| formula | case | theory | remark | isotropic hyperfine interaction constant of the ¹⁷O nucleus [MHz] | principal value of A(¹⁷O) with the smallest magnitude [MHz] | principal value of A(¹⁷O) with the second-largest magnitude [MHz] | principal ¹⁷O HFCC (largest in magnitude) [MHz] |
|---|---|---|---|---|---|---|---|
| amorphous InGaZnO4 (cooled at 3 K/ps) | O atom (neighbours Zn at 2.05 Å (which has 5 O), In at 2.10 Å (5 O), Zn at 2.14 Å (6 O), In at 2.45 Å (5 O); 2.91 Å from the defect) at an O vacancy (charge +1; the missing O was bonded to 3 In; nearest metals In at 1.8 Å, In at 2.3 Å, In at 2.4 Å, Ga at 2.9 Å and Ga at 3.5 Å) | r2SCAN meta-GGA | not checked against measurements; a learned potential made the glass; it may ionize in a larger cell; this form is never the stable one in HSE06 | -90.0 | -76.0 | -76.0 | -118 |